Computed values

formula & system & method & remark & binding energy of occupied level 13 (counted from the highest, with levels of like energy grouped) [eV] & binding energy of occupied level 14 (counted from the highest, with levels of like energy grouped) [eV] & binding energy of occupied level 15 (counted from the highest, with levels of like energy grouped) [eV] & binding energy of occupied level 16 (counted from the highest, with levels of like energy grouped) [eV] & binding energy of occupied level 17 (counted from the highest, with levels of like energy grouped) [eV] & binding energy of occupied level 18 (counted from the highest, with levels of like energy grouped) [eV] \\
\hline
gaseous Sb(SiMe3)2 & name: bis(trimethylsilyl)antimony & G0W0@ωB97X-D3(BJ)//ωB97X-D3(BJ) & not checked against measurements & 14.9 & 15.5 & 16.9 & 17.3 & 22.0 & 22.9 \\